DFT results

SrHgPb (space group P6_3mc, hexagonal), (11-20) surface, thickness t = 10.0 Å; mBEEF (remark: doubtful: the gap is so narrow that the bands may be crossed or inverted); calculated energy band gap 0.14 eV
IrSn4 (space group P4/nbm, tetragonal), (100) surface, thickness t = 12.7 Å; PBEsol (remark: doubtful); electronic DOS in a window of about ±0.2 eV centered on the Fermi energy 0.552 states/eV per atom
PdNi (space group P3m1, trigonal), (11-20) surface, thickness t = 7.9 Å; SevenNet-l3i5 (machine-learned potential); γ_surf 1.59 J/m²
VSe2 (space group P-6m2, hexagonal), 2D sheet, number of layers: 1; r²SCAN+D3(BJ); CBM depth below vacuum 5.24 eV